DFT results

Crystal; Space group; System; Theory; Result
orthorhombic Au2O3; Fdd2; -; DD-r2SCANH with spin-orbit coupling; calculated band gap E_g 2.33 eV
tetragonal ordered BeSn0.5Si0.5As2; I-4; -; AMSET without the carriers' screening of phonons (r2SCAN's bands fitted to HSE06's, with spin-orbit coupling); "electron mobility at 900 K (AMSET) 90 cm²/(V s); (S²σ)_max (n-type, T = 900 K, AMSET) 65.5 μW/(cm K²); n-type Seebeck coefficient S (10¹⁹ cm⁻³, 900 K, AMSET) -366 μV K⁻¹; maximum figure of merit zT under electron doping at 900 K using an assumed lattice thermal conductivity 1.15; electron mobility μ_e at 900 K along the second-highest-mobility axis (AMSET) 115 cm²/(V s); polar optical phonon scattering rate of electrons in the pure crystal at 900 K 40.7 per ps"
ZnGa2GeN4; I-42m; -; DFT-r2SCAN; "phononic thermal conductivity κ_ph parallel to the crystallographic a axis at room temperature from the BTE at the r2SCAN level 84.69 W m-1 K-1; b-axis lattice thermal conductivity at room temperature from the Boltzmann transport equation with r2SCAN 84.69 W m-1 K-1; c-axis lattice thermal conductivity at room temperature from the Boltzmann transport equation with r2SCAN 88.60 W m-1 K-1; κ-weighted median phonon MFP (r2SCAN, BTE, 300 K) 329.1 nm; r2SCAN-BTE orientationally averaged lattice thermal conductivity at room temperature in the isotopically pure limit 95.33 W m-1 K-1; Γ_4ph/Γ_total of heat-carrying phonons at room temperature (r2SCAN, BTE) 3.3 %"
orthorhombic Sc2Hf3Ge4; Pnma; (010)-oriented surface; DFT-r2SCAN; vacuum work function 4.81 eV
hexagonal La5Si3O13; P63/m; (10-11)-oriented surface; DFT-r2SCAN; specific surface energy 0.81 J/m^2
cubic CuIn5S8; F-43m; -; DFT-r2SCAN; K_0 76 GPa
triclinic CuIn3Se5; P1; -; DFT-HSE06; "electron complexity factor (HSE06) 0.9; HSE06 electron effective mass along the lightest direction 0.13 mₑ; maximum eigenvalue of the electron effective mass tensor at the HSE06 level 0.15 mₑ; minimum vertical separation between the two lowest conduction bands near the CBM (HSE06) 2.51 eV; assured electron complexity factor (HSE06) 0.9; assured conduction-band density of states effective mass at the HSE06 level 0.13 mₑ"
orthorhombic Sr2Ge3; Cmcm; (010)-oriented surface; DFT-r2SCAN; specific surface energy 0.40 J/m^2